First-principles data

Crystal	System	Theory	Remark	Hf 4f7/2 core-level binding energy (CLBE, from the surface's pre-adsorption vacuum level, aligned to one measured peak) [eV]
OH-terminated amorphous HfO$_{2}$ (6.7 OH nm⁻²)	surface Hf atom (bonded to 6 O, and to F of the adsorbate; 3.1 Å below the adsorbate-free surface's top heavy atom) beside reacted XeF2 (split into Xe (with no bond to the surface) and 2 × F (on Hf)), adsorption density 0.84 nm⁻²	r2SCAN ΔSCF on r2SCAN+rVV10 geometries	its lab check passed, but had no case like this; one small patch, and a learned potential made the glass; its calibration, in a metal, may not carry over; other products may be lower; less sure for a transition metal in a compound	20.71